ωB97M-V//ωB97X-D3(BJ) predicts that the gas-phase ligand exchange Cu(P(CH3)3)(acac) + Si2H6 → CuH(P(CH3)3) + CH3C(O)CHC(CH3)OSiH2SiH3 (acac: acetylacetonate) (remark: not checked against measurements) has a molar reaction enthalpy ΔrH at T = 298 K of 82.7 kJ/mol, a Gibbs free energy of reaction at 100 °C and 1 bar of 81.8 kJ/mol, a Gibbs free energy of reaction at 200 °C and 1 bar of 81.0 kJ/mol, a Gibbs free energy of reaction at 300 °C and 1 bar of 80.2 kJ/mol and a Gibbs free energy of reaction at 400 °C and 1 bar of 79.2 kJ/mol.
HSE06 predicts that a cobalt interstitial defect (Co_i) in boron nitride (space group F-43m) (most stable configuration on the diffusion path) (remark: a rival form or path lies close; not checked against measurements) has a relaxation volume at charge +1, Fermi level at the top of the valence band of 13.8 Å³ and a relaxation volume (charge state +1, electron reservoir at the CBM) of 14.4 Å³.
HISS gives a complex of chlorine incorporated on the carbon sublattice and a carbon-on-silicon antisite (Cl_C–C_Si) in 4H-carborundum (hk configuration, C(h) and Si(k) sites, total magnetic moment 1 μ_B for q = 0 and 0 μ_B for q = -1) (remark: the same atoms are lower as another defect; depends on the cell's size; such values missed their lab check) a vertical defect-to-conduction-band transition energy, initial charge -1 of 1.00 eV and a vertical emission energy for radiative hole capture at charge state -1 of 2.68 eV.
r2SCAN predicts that beryllium incorporated on the gallium sublattice (Be_Ga) in gallium(III) antimonide (energetically preferred configuration in each charge state) (remark: not checked against measurements) has a relaxation volume at charge -1, Fermi level at the top of the valence band of -16.1 Å³, a relaxation volume (charge state -1, electron reservoir at the CBM) of -38.7 Å³, a strain derivative of the defect formation energy, dE_f/dε, for biaxial tension in the (001) plane, q = -1, EF at the VBM of 62 meV/% and a slope of defect formation energy vs. tensile strain, uniaxial stress along [110], charge -1, Fermi level at the valence band edge of 30 meV/%.
rev-vdW-DF2 on r²SCAN+rVV10 geometries predicts that the reaction Hf-O + HF → Hf-F + H-O of one molecule with one Hf-O bond in La2Hf2O7 with an amorphous structure (one scissile bond (2.27 Å, chosen for a low TS), attacked Hf center bound to 6 O, leaving-group O to 2 Hf and 2 La at 90°, 97° and 171° to the scissile bond) (remark: the same calculation in r2SCAN+rVV10 missed its lab check on reaction energies; a learned potential made the glass; other bonds change too; the search is unsure in glasses with a metal; the molecule falls apart with no barrier; the attacked bond doesn't fully break) has an E(product) − E(empty glass) − E(free molecule) of -1.29 eV.
PW6B95-D3(BJ)//ωB97X-D3(BJ) predicts that the abstraction SiH(CH3)3(g) + CF3(g) → Si(CH3)3(g) + CHF3(g) (remark: the same calculation in ωB97M-V missed its lab check on activation energies) has a 298 K activation enthalpy for the doublet channel measured from the separated-reactant asymptote of 8.7 kJ/mol.
CCSD(T)//ωB97X-D3(BJ) gives the gas-phase ion-pair formation e⁻ + Co(NMe2)2 → Co(NMe2)⁻ + NMe2⁺ (rearranged) + e⁻ (remark: not checked against measurements) an Eth (thermochemical, 0 K) of 7.86 eV.
harmonic transition-state theory on rev-vdW-DF2 predicts that CH3C(CH2)CH2* → CH3C(CH)CH2* + H*, Al/Cu-terminated θ-CuAl2(101) (remark: this method missed its lab check on barriers; the surface itself rearranges) has a 200 °C forward rate constant, log10(k/s⁻¹) of 1.8, a 300 °C forward rate constant, log10(k/s⁻¹) of 3.7 and a 400 °C forward rate constant, log10(k/s⁻¹) of 5.1.
HSE06 on r²SCAN geometries gives a Zn atom (bonded to 4 O; 3.41 Å from the defect) at an O vacancy (charge +2; the missing O was bonded to 4 In; nearest metals In at 2.1 Å, In at 2.2 Å, In at 2.5 Å, In at 2.6 Å and Zn at 3.4 Å) in amorphous InGaZnO_x (In/Ga/Zn molar ratio 10/1/1) (remark: such values missed their lab check; a learned potential made the glass) a ⁶⁷Zn NMR quadrupolar coupling parameter C_Q of 22.8 MHz.
PBEsol on rescaled r²SCAN geometries gives a bromine interstitial defect (Br_i) in titanium trialuminide (space group I4/mmm) (host Al forced off its site and replaced there by Br, exposed to 1 bar Br2 gas, compound formation suppressed) (remark: not checked against measurements) a log10 of the equilibrium concentration of dissolved Br in atoms per host atom at 100 °C of -61.9, a log10 of the equilibrium concentration of dissolved Br in atoms per host atom at 400 °C of -36.1 and a log10 of the equilibrium concentration of dissolved Br in atoms per host atom at 800 °C of -24.1.
HSE06 on r²SCAN geometries gives an O atom (bonded to 1 In and 3 Zn; 3.37 Å from the defect) at an O vacancy holding two H (charge 0; as two H on metals; the missing O was bonded to 2 In and 1 Zn; nearest metals Zn at 1.8 Å, In at 1.9 Å, In at 2.4 Å, In at 3.1 Å and Zn at 3.6 Å) in non-crystalline In-Zn oxide of metal composition In:Zn = 1:2 (remark: such values missed their lab check; a learned potential made the glass) a ¹⁷O QCC (C_Q) of 2.41 MHz.
transition-state theory with Eckart tunneling on ωB97M-V//ωB97X-D3(BJ) gives the gas-phase proton-transfer reaction Ta(CH3O)2I3 + CH3OH → Ta(CH3O)3I2 + HI (remark: this method missed its lab check on rates; overstated, as the saddle lies below the reactants) a common logarithm of the high-pressure limiting rate coefficient in cm³ molecule⁻¹ s⁻¹ at 100 °C of -14.5, a common logarithm of the high-pressure limiting rate coefficient in cm³ molecule⁻¹ s⁻¹ at 200 °C of -14.6, a common logarithm of the high-pressure limiting rate coefficient in cm³ molecule⁻¹ s⁻¹ at 300 °C of -14.6 and a common logarithm of the high-pressure limiting rate coefficient in cm³ molecule⁻¹ s⁻¹ at 400 °C of -14.6.
r2SCAN gives a Zn atom (bonded to 4 O at 1.95 to 2.04 Å) in non-crystalline In-Zn oxide of metal composition In:Zn = 1:5 (defect-free quenched configuration #4) (remark: such values missed their lab check; a learned potential made the glass) a ⁶⁷Zn NMR quadrupolar coupling parameter C_Q of 18.1 MHz and a quadrupolar asymmetry of 0.63.
LAK on r²SCAN geometries predicts that heavily sulfur-doped GaSb (F-43m, 1.1×10²¹ dopant atoms/cm³ on 6.25% of the antimony sites) (neutral dopant repeated periodically, cell clamped at the dopant-free r2SCAN+rVV10 lattice, SO coupling ignored) (remark: not checked against measurements) has a shift with doping of the lowest-lying state of the split conduction band minimum (CBM) of -0.489 eV, a fraction of conduction-band-edge spectral weight in the lowest of the split levels of 79 %, an energy of the second-lowest split conduction-band-edge level in the doped crystal relative to the undoped edge of 0.744 eV and a spectral weight of the second-lowest level of the split conduction band edge of 13 %.
HSE06 gives a complex of phosphorus incorporated on the silicon sublattice and boron incorporated on the silicon sublattice (P_Si–B_Si) in zircon-type hafnium(IV) silicate (charge -1, spin 1/2, about C1 symmetry, nucleus: B with 4 O at 1.50 to 1.51 Å, part of the defect, 3.79 Å from the atom with the most spin) (remark: this charge is never the stable one) a ¹¹B quadrupolar coupling constant CQ of -0.24 MHz, a η_EFG of 0.60 and a Voronoi spin population of the atom of 0.000 electrons.
harmonic transition-state theory on RPBE//rev-vdW-DF2 gives SiH2Cl2(a) → SiH2Cl(a) + Cl(a) on Si-terminated CoSi2(111) predosed to a coverage of 5.4 Co atoms/nm² (slab area 1.12 × 10⁻¹⁴ cm² per cell) (remark: the barrier may be far too high, as the path may not begin at the reactant's lowest pose; the program warned about an electronic state) a log₁₀(k_−1/s⁻¹), reverse step, per site with θ = 1 for each reacting adsorbate, T = 300 °C of -5.0 and a log10 of the fraction of gas-phase collisions with the surface that lead to reaction at 300 °C of -7.7.